Simulation summary

r2SCAN meta-GGA predicts that ordered Cd0.8Zn0.2Te (Imm2) ((001) in-plane biaxial strain of -3%) has a first-shell Te bond distance (max.) of 2.831 Å and a lattice strain Δd/d0 of the (001) planes of 3.791 %.
DFT (PBE) gives ordered In0.5Ga0.5Se0.25Te0.75 (Fmm2) (+3% uniaxial deformation along [010]) a first-shell Te bond distance (max.) of 2.685 Å and a mean transverse strain ε_trans of -0.587 %.